Simulation summary

Q: What does PBEsol on r2SCAN geometries give for Ni_i in amorphous AlN (charge +2, Fermi level at mid-gap, mean over cells' lowest sites) (remark: not checked against measurements; a learned potential made the glass)?
A: The E<sub>sol</sub> vs. bulk Ni is 1.98 eV and the E<sub>sol</sub> vs. isolated Ni atom is -3.48 eV.

Task: estimate the r²SCAN result for Au migration by the vacancy mechanism in Hf [P63/mmc] (on Hf's site, paired with a vacancy of Hf) (remark: not checked against measurements).
Answer: barrier to migration parallel to the (001) plane 0.83 eV, upper bound on the barrier to 3D long-range migration, E<sub>m</sub> 1.05 eV, peak energy of the highest impurity–vacancy exchange step, measured from the most strongly bound impurity–vacancy pair 0.83 eV and solute–vacancy binding energy (positive = attractive) 0.14 eV

Q: What does RPBE ΔSCF on r2SCAN+rVV10 geometries give for a surface Cu atom (bonded to 9 Cu, and to Al of the adsorbate; 0.1 Å below the adsorbate-free surface's top heavy atom) beside intact adsorbed AlMeCl2 on clean Cu(111) surface (coverage 1.14 per nm²) (remark: its lab check passed, but had no case like this)?
A: The Cu 2p3/2 BE (vs. E<sub>F</sub>, one-point calibration to experiment) is 932.95 eV and the Cu 2p3/2 chemical shift referenced to the substrate's own Cu 2p3/2 line is 0.14 eV.

Task: estimate the RPBE//r2SCAN+rVV10 result for the removal of one surface atom as H2O(g) on 0.8 HCl/nm² adsorbed on hydroxylated monoclinic ZrO<sub>2</sub>(-111) with an initial bridging-OH coverage of 4.5 nm⁻² (1.33 nm² cell) (remark: not checked against measurements; a rebuilt layer, which a real surface needn't reach; an upper bound).
Answer: lowest-energy removal cost among the sites examined, any ligands taken off the surface 0.70 eV

Q: What does r2SCAN+rVV10 give for the reaction P-O + HBr → P-Br + H-O of one molecule with one P-O bond in B- and P-doped silica glass with B:P:Si = 3:2:14 (simulated as Si<sub>28</sub>B<sub>6</sub>P<sub>4</sub>O<sub>75</sub>) (at one 1.56 Å bond picked as typical, with the attacked P bonded to 4 O, and the leaving O to 1 P and 1 Si at an angle of 143° to the bond) (remark: the glass is a bond-switching model; other bonds change too; includes a lasting rearrangement of the glass)?
A: The ΔZPE of reaction (vs. free molecule + bare glass) is 0.14 eV.

Q: What does r2SCAN molecular dynamics give for the recoil ejection of Br from the surface of bare p(2×2) buckled-dimer (100) surface of silicon modified by adding 8.5 bromine atoms per square nanometer (kick along the outward normal to the Br atom, which has 1 Br-Si bond to the surface and is outermost, 1.18 nm² cell at 0 K, one trajectory after a recoil of 3.668 eV, the departing fragment being the kicked atoms with any ligands that hung on them, less any that have broken away)?
A: The spin moment integrated in the departing fragment's atomic spheres at 17.47 fs is 0.00 μ_B, the spin moment integrated in the departing fragment's atomic spheres at 38.66 fs is 0.00 μ_B, the spin moment integrated in the departing fragment's atomic spheres at 66.48 fs is 0.00 μ_B, the spin moment integrated in the departing fragment's atomic spheres at 126.1 fs is 0.08 μ_B, the spin moment integrated in the departing fragment's atomic spheres at 233.42 fs is 0.06 μ_B and the spin moment integrated in the departing fragment's atomic spheres at 281.12 fs is 0.08 μ_B.

Task: estimate the HISS + transition-state theory with a kT/h prefactor result for a Ge•(Si₂Ge) dangling bond near the relaxed Si<sub>0.5</sub>Ge<sub>0.5</sub>(001)/SiO<sub>2</sub> boundary (1.4 Å into the Si0.5Ge0.5 from interface 1, total charge +1, reaction: Ge-H + H in a bond of the channel → bare Ge + H2) (remark: one path at one site in one model; the same calculation in HSE06 missed its lab check).
Answer: order of magnitude, log10(k/s⁻¹), of the forward rate with zero-point vibrational energy correction at 125 °C 2.5, order of magnitude, log10(k/s⁻¹), of the forward rate with zero-point vibrational energy correction at 400 °C 7.0, zero-point-corrected log10 of the reverse reaction rate in s⁻¹ at 125 °C 1.9 and zero-point-corrected log10 of the reverse reaction rate in s⁻¹ at 400 °C 6.6

Task: estimate the r²SCAN result for a Ga atom (bonded to 4 O at 1.83 to 1.86 Å) in amorphous In-Ga-Zn oxide (In:Ga:Zn = 1:4:1) (defect-free, quenched sample 4) (remark: such values missed their lab check; a learned potential made the glass).
Answer: gallium-71 quadrupolar coupling C_Q -8.4 MHz and electric-field-gradient (EFG) asymmetry η 0.64